Computed values

- SiTe$_{2}$ (silicon ditelluride) (P2$_{1}$/c), temperature: 300: r2SCAN+rVV10 lattice thermal conductivity along [001] at 300 K obtained by solving the BTE with r2SCAN force constants 1.97 W m-1 K-1
- Al4CO4 (Cmc21), (010) surface: r2SCAN surface energy per unit area 1.5 J/m2
- CuHgZnGaTe$_{4}$ (I-4), temperature: 900, bands: hse06, carriers: holes, doping: 19: perturbation theory (r2SCAN) ε$_{∞}$ (AMSET input) 11.4
- MgAl$_{2}$Te$_{4}$ (I4/m): HSE06+D3 calculated band gap E$_{g}$ 1.9 eV